Simulation summary

Q: What does r²SCAN+rVV10//rev-vdW-DF2 give for scission of surface-bound CCC into surface-bound C2 and a carbon adatom on Rh(111) (remark: the same calculation in rev-vdW-DF2 missed its lab check; the barrier may be too low, as DFT didn't follow the whole path; the slab's lower magnetic state isn't used)?
A: The transition-state energy relative to the adsorbed reactant is 1.15 eV.

Q: What does rev-vdW-DF2 give for the reaction Ru(EtCp)(dmpd)* → Ru(CH3C(CH)CHC(CH2)CH3)(EtCp)* + H* on Ru(0001) precovered with 10.1 H per nm² (1.59 nm² cell, dmpd: 2,4-dimethylpentadienyl) (remark: this method missed its lab check on clean surfaces' barriers; the search may have missed a lower arrangement of the layer)?
A: The transition-state energy relative to the adsorbed reactant is 0.65 eV and the TS energy shift, covered minus clean surface, gas-referenced is 0.46 eV.

Task: estimate the RPBE//rev-vdW-DF2 result for the reaction MoO2(CH3C(O)CHC(CH2)O)(acac)* → MoO2(acac)* + CH3C(O)CHC(CH2)O* on Mo(321) (acac: acetylacetonate) (remark: the barrier may be far too high, as the path may not begin at the reactant's lowest pose; an earlier saddle may be higher).
Answer: transition-state energy relative to the adsorbed reactant 0.71 eV

Task: estimate the RPBE//rev-vdW-DF2 result for the reaction Ir(MeCp)(chd)* → Ir(cyclo[C(CH2)CHCHCHCH])(chd)* + H* on Ir(111) precovered with 1.2 (MeCp) per nm² (1.61 nm² cell, chd: 1,3-cyclohexadiene) (remark: the reactant is unbound in this method, so this means little).
Answer: transition-state energy relative to the adsorbed reactant 1.14 eV

Task: estimate the rev-vdW-DF2 result for H atom transfer from adsorbed (CH3)3CNH to the Al-terminated Al3Ta(110) surface, leaving (CH3)3CN* (remark: this method missed its lab check).
Answer: transition-state energy relative to the adsorbed reactant 1.23 eV

Task: estimate the optB88-vdW//rev-vdW-DF2 result for the fragmentation of adsorbed SiH4 into adsorbed SiH3 and one hydrogen adatom on the Si-terminated (111) face of C54 TiSi2 precovered with titanium at an areal density of 17.6 atoms/nm² (cell cross-section 1.36 nm^2) (remark: the same calculation in rev-vdW-DF2 missed its lab check on clean surfaces' barriers; an adsorbed state may be short-lived; it may split as it lands; the program warned about an electronic state; the saddle is mainly another motion than the bond's breaking).
Answer: transition-state energy relative to the adsorbed reactant 0.02 eV

Q: What does RPBE//rev-vdW-DF2 give for the reaction Cu(CF3C(O)CC(CF3)O)* → Cu* + CF3C(O)CC(CF3)O* on Cu(111)?
A: The transition-state energy relative to the adsorbed reactant is 0.17 eV.

Task: estimate the RPBE//rev-vdW-DF2 result for Ti(CH3)I3* decomposition to TiI3* + CH3* on an Al-terminated γ-TiAl(110) slab (remark: may include the slab's own magnetism).
Answer: transition-state energy relative to the adsorbed reactant 0.44 eV

Task: estimate the RPBE//rev-vdW-DF2 result for cyclo[C(CH2CH3)(SiH2)CHCHCHCH]* → cyclo[C(CH2CH3)(SiH)CHCHCHCH]* + H* on the Si-terminated (111) surface of CoSi2 (remark: the top lies below the separated reactants or products).
Answer: transition-state energy relative to the adsorbed reactant -0.10 eV